DFT results

Fr2TcF6 (P-3m1); r2SCAN; average spin moment ms per Tc site including the moments it induces 3 μ_B